DFT results

## antiperovskite La3InO (Pm-3m)
DFT (r2SCAN) results
G-modulus: 40 GPa
elastic modulus: 100 GPa

## Y2Zr2N3 (C2/m)
DFT (r2SCAN) results
G-modulus: 106 GPa
elastic modulus: 260 GPa

## SrAu2SiSe4 (I222)
r2SCAN+rVV10 results
G-modulus: 11 GPa
elastic modulus: 29 GPa

## Sr(N3)2 (Fddd)
DFT (r2SCAN) results
G-modulus: 19 GPa
elastic modulus: 50 GPa

## Ho5Tl2Ga (I4/mcm)
DFT (r2SCAN) results
G-modulus: 22 GPa
elastic modulus: 59 GPa

## Cs8K8Pb15IrCl48 (P1)
r2SCAN+rVV10 results
G-modulus: 8 GPa
elastic modulus: 21 GPa

## BaHfF6 (Cmme)
DFT (r2SCAN) results
G-modulus: 29 GPa
elastic modulus: 75 GPa

## Tl2CdGeTe4 (I-42m)
r2SCAN+rVV10 results
G-modulus: 13 GPa
elastic modulus: 35 GPa

## WNi6Zn (P4/mmm)
DFT (r2SCAN) results
G-modulus: 111 GPa
elastic modulus: 286 GPa

## tetragonal yttrium phosphate
r2SCAN+rVV10 results
G-modulus: 66 GPa
elastic modulus: 173 GPa

## nickel perchlorate (Ni(ClO4)2) (R-3)
r2SCAN+U+rVV10 results
G-modulus: 24 GPa
elastic modulus: 55 GPa

## HfGeTe (P4/nmm)
DFT-PBEsol results
G-modulus: 68 GPa
elastic modulus: 167 GPa

## Ti2WIn (P4/mmm)
DFT (r2SCAN) results
G-modulus: 71 GPa
elastic modulus: 183 GPa

## ZrNb2Al4 (I4/mmm)
DFT (r2SCAN) results
G-modulus: 94 GPa
elastic modulus: 230 GPa

## Cd4ZnO5 (R3m)
DFT (r2SCAN) results
G-modulus: 17 GPa
elastic modulus: 49 GPa

## Cs2MoS4 (Pnma)
DFT (r2SCAN) results
G-modulus: 8 GPa
elastic modulus: 19 GPa